DFT results

Ga₃In₄BP₈ [P2, No. 3], neutral phosphorus-site vacancy (V_P) (site 3 of 4), 32-atom supercell, elemental reference states by r2SCAN+D3(BJ)-ATM => E_form 2.40 eV
RhNaK₂H₆ [P3̄m1, No. 164], neutral interstitial potassium (Kᵢ), 30-atom supercell, elemental reference states by MS-PBEl (remark: doubtful: it includes the strain energy of another functional's geometry) => E_form 1.97 eV
HfPd14Ag [P4/mmm], neutral Pd vacancy (site 3 of 5), 32-atom cell, from the pure elements by AM05 (remark: doubtful: it includes the strain energy of another functional's geometry) => E_form 1.87 eV
La₂SrP₂N₆ [P1̄, No. 2], neutral nitrogen-site vacancy (V_N) (site 3 of 3), 33-atom supercell, elemental reference states by DFT-HSE06 (remark: doubtful: it includes the strain energy of another functional's geometry) => E_form 2.97 eV
InGa3As4 [Pmm2], neutral Cu interstitial, 32-atom cell, from the pure elements by DFT (LDA) (remark: doubtful: it includes the strain energy of another functional's geometry) => E_form 1.66 eV
Sr2IrPt3Al4 [P-4m2], neutral Pt vacancy (4-fold site), 30-atom cell, from the pure elements by DFT-HSE06 (remark: doubtful: it includes the strain energy of another functional's geometry) => E_form 2.71 eV
Ga₅InN₅Sb [P3m1, No. 156], neutral nitrogen-site vacancy (V_N) (site 1 of 5), 36-atom supercell, elemental reference states by DFT (LDA) (remark: doubtful: it includes the strain energy of another functional's geometry) => E_form 2.91 eV
Sn₃Ge₅Se₂Te₆ [Cm, No. 8], neutral tin-site vacancy (V_Sn) (site 3 of 3), 48-atom supercell, elemental reference states by r2SCAN+SOC (remark: doubtful: it includes the strain energy of another functional's geometry) => E_form 0.59 eV
InZn₃Hf₂ [Fmmm, No. 69], neutral zinc-site vacancy (V_Zn) (next to 6 Hf, 1 In and 4 Zn), 36-atom supercell, elemental reference states by PET-OMAD-S (machine-learned potential) => E_form 1.59 eV
Al₂VTi₄C₃ [R3m, No. 160], neutral titanium-site vacancy (v_Ti) (site 3 of 4), 40-atom supercell, elemental reference states by vdW-DF2 (remark: doubtful: it includes the strain energy of another functional's geometry) => E_form 3.55 eV
TaInO₄ [Cmmm, No. 65], neutral tantalum-site vacancy (V_Ta), 24-atom supercell, elemental reference states by DFT-r2SCAN (remark: doubtful: it includes the strain energy of another functional's geometry) => E_form 18.30 eV
Mn₂ZrB₂ [I4/mmm, No. 139], neutral zirconium-site vacancy (V_Zr), 25-atom supercell, elemental reference states by PET-OMat-S (machine-learned potential) => E_form 5.27 eV
ordered Zr₀.₂₅Ti₀.₇₅Zn₂ [P3m1, No. 156], neutral zinc-site vacancy (V_Zn) (site 1 of 4), 36-atom supercell, elemental reference states by r2SCAN+D3(BJ)-ATM => E_form 1.92 eV
Zn₅AgPt₄ [P4/mmm, No. 123], neutral zinc-site vacancy (V_Zn) (site 2 of 3), 40-atom supercell, elemental reference states by DFT-PBEsol => E_form 1.13 eV
Ag6Cu [I4/mmm], neutral Ag vacancy (site 2 of 3), 35-atom cell, Cu-rich by r2SCAN+D3(BJ) => E_form 1.07 eV
HfPd9Sn2 [P4/mmm], neutral Pd vacancy (site 3 of 4), 24-atom cell, from the pure elements by MS1 (remark: doubtful: it includes the strain energy of another functional's geometry) => E_form 1.50 eV
ZnFeTa₄ [P4/mcc, No. 124], neutral iron-on-zinc antisite (Fe_Zn), 24-atom supercell, elemental reference states by DFT-r2SCAN => E_form 0.49 eV
InSc₄Y₂N₇ [Imm2, No. 44], neutral nitrogen-site vacancy (V_N) (site 2 of 7), 28-atom supercell, elemental reference states by mBEEF (remark: doubtful: it includes the strain energy of another functional's geometry) => E_form 2.71 eV
InNiCoSb [Pmma, No. 51], neutral interstitial boron (Bᵢ), 32-atom supercell, elemental reference states by PET-OMat-S (machine-learned potential) => E_form 1.07 eV
Ga₂In₂P₃As [Pm, No. 6], neutral phosphorus-on-arsenic antisite (P_As) (next to 1 Ga and 3 In), 32-atom supercell, elemental reference states by DFT-HSE06 => E_form -0.08 eV
Ti₃GeO₈ [P4̄m2, No. 115], neutral oxygen-site vacancy (V_O) (site 2 of 4), 48-atom supercell, elemental reference states by r2SCAN+D3(BJ) => E_form 5.58 eV
ordered GaAs₀.₃₇₅Sb₀.₆₂₅ [P1, No. 1], neutral arsenic-site vacancy (V_As) (site 1 of 3), 32-atom supercell, elemental reference states by DFT-r2SCAN => E_form 3.06 eV
ordered Sn₀.₁Si₀.₉ [I4̄, No. 82], neutral tin-site vacancy (V_Sn), 40-atom supercell, Sn-rich conditions by DFT-r2SCAN (remark: doubtful) => E_form 3.88 eV
Al₂InSc₃N₆ [Cm, No. 8], neutral aluminum-on-scandium antisite (Al_Sc) (site 3 of 3), 36-atom supercell, elemental reference states by LAK (remark: doubtful: it includes the strain energy of another functional's geometry) => E_form 1.96 eV
FeScGe [P4/nmm, No. 129], neutral scandium-on-germanium antisite (Sc_Ge), 24-atom supercell, elemental reference states by DFT-HSE06 (remark: doubtful: it includes the strain energy of another functional's geometry) => E_form 3.92 eV
ZnPtRhNb [I4̄m2, No. 119], neutral interstitial hydrogen (Hᵢ), 32-atom supercell, elemental reference states by DFT-PBEsol => E_form 0.40 eV
Al₆Ni₅Pt [Pmmm, No. 47], neutral nickel-site vacancy (V_Ni) (site 1 of 3), 24-atom supercell, elemental reference states by r2SCAN+rVV10 => E_form 1.12 eV
Al₂Ag₂Ba [I4/mmm, No. 139], neutral silver-site vacancy (V_Ag), 25-atom supercell, elemental reference states by DFT-r2SCAN => E_form 0.89 eV
Nb₄Ta₂C₃ [Cm, No. 8], neutral tantalum-site vacancy (V_Ta) (site 2 of 2), 27-atom supercell, elemental reference states by DFT-HSE06 (remark: doubtful: it includes the strain energy of another functional's geometry) => E_form 5.70 eV
MoWNb₂Si₈ [Cmm2, No. 35], neutral tungsten-on-silicon antisite (W_Si) (next to 1 Mo, 4 Nb and 5 Si), 36-atom supercell, elemental reference states by SG4 (remark: doubtful: it includes the strain energy of another functional's geometry) => E_form 3.08 eV
AlGaPSb [P3m1, No. 156], neutral aluminum-site vacancy (V_Al) (next to 1 P and 3 Sb), 48-atom supercell, elemental reference states by DFT-HSE06 (remark: doubtful: it includes the strain energy of another functional's geometry) => E_form 2.87 eV
ordered ZnS₀.₃₇₅Te₀.₆₂₅ [Pm, No. 6], neutral zinc-site vacancy (V_Zn) (site 5 of 8), 32-atom supercell, elemental reference states by r2SCAN+SOC (remark: doubtful: it includes the strain energy of another functional's geometry) => E_form 2.18 eV